With revPBE+D3(BJ), we obtain for CdMgO6Zn4 [C2] (remark: doubtful: it includes the strain energy of another functional's geometry) an E_mix (ref. MgZn5O6 and MgCd5O6, both C2) of 8.489 meV/atom.
Calculations on the (110) surface of BN [F-43m] (7.7 Å film) with PBE yield a surface energy per unit area of 2.8 J m⁻².
With optB88-vdW, we obtain for Sc6GaAlC2 [P4/mmm] (remark: doubtful: the average over energy may be far from the value at the Fermi level itself, and can even change the other way) a DOS near EF (about ±0.4 eV) of 0.322 states/eV per atom.
Calculations on AlInN5Sc3 [Cm] with PBE yield a CBM effective mass of 0.61 m0.
Calculations on the (100) surface of AlCaLaO4 [I4mm] (t_film = 3.7 Å) with HSE06@PBE yield an E_vac − E_VBM of 5.8 eV.
Calculations on zinc-blende AlAs [F-43m] with HSE06@PBE yield a calculated largest gap near EF of 2.095 eV and a calculated HOMO-LUMO energy gap ΔEHL of 2.095 eV. In experiments on AlAs (F-43m), the band gap is 2.16 eV (cubic, indirect).
Calculations on S on the N site (S_N) in C2NNbW2 [P3m1] (1 out of 4) with PBE (remark: doubtful: it includes the strain energy of another functional's geometry) yield a substitutional energy of 1.9 eV.
Calculations on the (100) surface of Ga2S3 [Imm2] (t_film = 9.1 Å) with LDA yield an E_vac − E_VBM of 6.2 eV.